DFT results

formula & space group & method & remark & enthalpy of mixing ΔH$_{mix}$ from the R3m end members Cd$_{3}$HgSTe$_{3}$ and Cd$_{3}$HgSSe$_{3}$ [meV atom⁻¹] \\
\hline
Cd3HgSTe2Se & Cm & revPBE & doubtful: it includes the strain energy of another functional's geometry & 7.466 \\